Simulation summary

According to r2SCAN+rVV10//rev-vdW-DF2, CH2CCHC(CH2)O adsorbed on Mo(110) (remark: the same calculation in rev-vdW-DF2 missed its lab check) has a formation energy (gas-phase references: CH₄, H₂O, H₂) of 3.40 eV.